IrGa/AlN (000-1) interface; r2SCAN meta-GGA; energy per unit interface area: 1.65 J/m2
Mo_Co at the 7-fold CoSi2(001)/Si(001) interface, 1.69·10¹⁴ at./cm²; r2SCAN meta-GGA (remark: another sort of site lies lower; a lone dopant may differ; an idealized interface; this method failed its lab check); change in n-type Schottky barrier height (doped − undoped): -0.09 eV
P6_3/mmc ZrNi3 (0001)/Fm-3m Mg2Sn (111) interface; r2SCAN+rVV10 with HSE06 band edges (remark: this method failed a lab check: a barrier's change between two metals on one substrate); n-SBH: -0.12 eV; p-SBH: 0.16 eV
substitutional S on the Si site at the GaP/Si(001) interface, 1.69·10¹⁴ at./cm²; HSE06 hybrid DFT; ΔE_seg (bulk Si → interface): -0.34 eV
Pm-3m ThRh3 (110) on top of R3c BiFeO3 (11-20); r2SCAN+rVV10; smallest cross-interface atomic separation: 2.08 angstrom
R-3m Sb (0001) on top of Fm-3m NiSi2 (111); r2SCAN+rVV10; W_sep: 0.68 J/m2; smallest cross-interface atomic separation: 2.66 angstrom; contact potential Vc: -0.25 eV
Pm-3m FeNi3 (111) on top of P6_3/mmc Ti2AlN (0001); r2SCAN+rVV10; W_sep: 5.11 J/m2; smallest cross-interface atomic separation: 2.36 angstrom; contact potential Vc: 0.12 eV
F-43m ZnTe (110) on an Aea2 Si2CN4 (100) substrate; r2SCAN+rVV10 with HSE06 band edges; VBO (film relative to the substrate): 1.19 eV; CBO (film relative to the substrate): -2.54 eV
K (110) on a PtSi (011) substrate; r2SCAN+rVV10; W_sep: 1.41 J/m2; adhesion work (no more than twice the surface energy of the metal): 0.26 J/m2; Young contact angle θY: 0 deg; interface distance d_int: 1.86 angstrom
Fm-3m SnTe (111) on top of P-3m1 MgAl2C2 (0001); r2SCAN+rVV10; W_sep: 0.45 J/m2; smallest cross-interface atomic separation: 2.79 angstrom; interface dipole: 0.32 eV
crystalline Ti3WN4 on amorphous Al2O3; r2SCAN meta-GGA (remark: a learned potential made the glass); work function Φ of the detached electrode: 3.075 eV; W_sep (unrelaxed): 1.391 J/m2
TiPt3/AlN (000-1) interface; r2SCAN meta-GGA; energy per unit interface area: 1.77 J/m2
F-43m CdTe(110) on P-3m1 Pr2O2S(01-11); r2SCAN+rVV10 with HSE06 band edges (remark: 4f levels left out); VBO (film relative to the substrate): 1.22 eV; CBO (film relative to the substrate): -1.36 eV
P2/c NiWO4 (120) on top of Fm-3m ZrO2 (110); r2SCAN+rVV10; W_sep: 1.72 J/m2; smallest cross-interface atomic separation: 1.92 angstrom; interface dipole: 1.78 eV
interface of Al0.0625Ga0.9375N with In0.25Ga0.75N, pseudomorphic on ZnO(0001); HSE06 + spin-orbit coupling (remark: this method failed a lab check: barrier for holes); VBO (first layer relative to the second layer): -0.212 eV
SnSe2 on GaTe; r2SCAN+rVV10; interface binding energy: 12.19 meV/Å²; vertical distance between the layers: 3.656 angstrom; interface dipole: 0.127 eV
P-4m2 Si3Ge (110) [diamond structure (100)] on a C222_1 Y3TaO7 (010) substrate; r2SCAN+rVV10 with HSE06 band edges; VBO (film relative to the substrate): 3.02 eV; CBO (film relative to the substrate): -1.22 eV
Tl in place of Ge or Si at the interface of Si on Si0.75Ge0.25(001), 1.66×10¹⁴ per cm²; r2SCAN meta-GGA (remark: the alloy is an ordered stand-in); energy change on moving the impurity from the main interface site to the Si site in the first atomic layer of Si0.75Ge0.25: 0.06 eV; energy with respect to the main interfacial site when replacing Si in the silicon interior: 0.13 eV
Pm-3m Ti3AlC (100)/Cmc2_1 Ag2GeS3 (110) interface; r2SCAN+rVV10 with HSE06 band edges (remark: this method failed a lab check: a barrier's change between two metals on one substrate); n-SBH: 0.26 eV; p-SBH: 1.36 eV
P4mm BaTiO3 (110) on top of P2_1/m HfS3 (001); r2SCAN+rVV10; W_sep: 0.33 J/m2; smallest cross-interface atomic separation: 2.91 angstrom; interface dipole: 0.12 eV
amorphous ZrO2 with a crystalline RuW metal gate, with 2 interfacial O atoms per nm²; r2SCAN meta-GGA (remark: a learned potential made the glass); work function Φ of the detached electrode: 5.099 eV; W_sep (unrelaxed): 2.997 J/m2
F-43m InSb (100) on a R-3m CuAlO2 (01-12) substrate; r2SCAN+rVV10 with HSE06 band edges; VBO (film relative to the substrate): 2.03 eV; CBO (film relative to the substrate): -1.38 eV
1L-WSe2 covered by amorphous SiZrO4; r2SCAN meta-GGA (remark: a learned potential made the glass; this method failed its lab check); insulator density: 3.390 g/cm^3; insulator ε∞: 2.972
PtIn2/3C-SiC (110) interface; r2SCAN meta-GGA; energy per unit interface area: 2.25 J/m2
InSb/In0.875Al0.125As0.25Sb0.75 on InSb(001); HSE06 + spin-orbit coupling (remark: a layer has next to no gap); CBO (second layer relative to the first layer): -0.150 eV; VBO (first layer relative to the second layer): 0.035 eV; calculated band gap Eg of the first layer: 0.077 eV; calculated band gap Eg of the second layer: -0.038 eV
amorphous SiO2 with a Cr metal gate; r2SCAN meta-GGA (remark: a learned potential made the glass); effective work function: 4.051 eV; work function Φ of the detached electrode: 4.006 eV
interface of InAs0.125P0.875 with AlP0.3125Sb0.6875, pseudomorphic on In0.5625Al0.4375As(110); HSE06 + spin-orbit coupling; CBO (second layer relative to the first layer): 0.546 eV; VBO (first layer relative to the second layer): -0.477 eV; calculated band gap Eg of the first layer: 1.233 eV; calculated band gap Eg of the second layer: 1.302 eV
Fm-3m TbTe (100) on top of Cc Cu2GeS3 (010); r2SCAN+rVV10; smallest cross-interface atomic separation: 2.63 angstrom; interface dipole: -1.45 eV
amorphous ZrO2 with a largely disordered Zn3Zr metal gate, with 4.5 interfacial O atoms per nm²; r2SCAN meta-GGA (remark: a learned potential made the glass; this method failed its lab check); effective work function: 3.713 eV
Pm-3m ZrRu (100) on top of Fm-3m Tl2PtCl6 (100); r2SCAN+rVV10; smallest cross-interface atomic separation: 2.38 angstrom; interface dipole: -0.93 eV
MoNi3/β-Ga2O3 (001) interface; r2SCAN with HSE06 band edges (remark: this method failed its lab check); n-SBH: 0.79 eV; p-SBH: 3.40 eV
I4_1/amd Mo2N (100)/R-3m B6O (10-11) interface; r2SCAN+rVV10 with HSE06 band edges (remark: this method failed a lab check: a barrier's change between two metals on one substrate); n-SBH: 1.56 eV; p-SBH: 1.25 eV